monoclinic Ba2BiTaO6 by SevenNet-0+D3(BJ) (machine-learned potential) => energy relative to the Fm-3m structure -15.42 meV/atom
zirconium disulfide (P6_3/mmc) by PBE+D3(BJ) => energy relative to the Fm-3m structure -42.26 meV/atom
copper(I) telluride (Imm2) by SevenNet-l3i5 (machine-learned potential) => energy relative to the Fm-3m structure 9.73 meV/atom
anticotunnite rubidium sulfide by WC (remark: doubtful: it includes the strain energy of another functional's geometry) => energy relative to the Fm-3m structure 20.08 meV/atom
Ba1 O6 Sr1 Zr2 (Amm2) by SevenNet-0+D3(BJ) (machine-learned potential) => energy relative to the Fm-3m structure -3.88 meV/atom
tetragonal K2SnBr6 (P4/mnc) by PBEsol (remark: doubtful: it includes the strain energy of another functional's geometry) => energy relative to the Fm-3m structure -9.55 meV/atom
Ba2BiSbO6 (C2/m) by r2SCAN => energy relative to the Fm-3m structure -7.82 meV/atom
Pb3 Zn1 (I4/mmm) by PBEsol (remark: doubtful: it includes the strain energy of another functional's geometry) => energy relative to the Fm-3m structure -3.23 meV/atom
Ba2ZrTiO6 (Fm-3m), started as R3m by SevenNet-0 (machine-learned potential) => energy relative to the Fm-3m structure 0.00 meV/atom
sodium sulfide (P6_3/mmc) by PET-OMAD-S (machine-learned potential) => energy relative to the Fm-3m structure 85.05 meV/atom
Nb1 O6 Pb2 Zr1 (R3m) by PBEsol (remark: doubtful: it includes the strain energy of another functional's geometry) => energy relative to the Fm-3m structure -11.13 meV/atom
monoclinic potassium hexachlorostannate by PET-OMat-S (machine-learned potential) => energy relative to the Fm-3m structure -13.94 meV/atom
Ni3 Pd1 (P6_3/mmc) by PBEsol (remark: doubtful: it includes the strain energy of another functional's geometry) => energy relative to the Fm-3m structure -81.06 meV/atom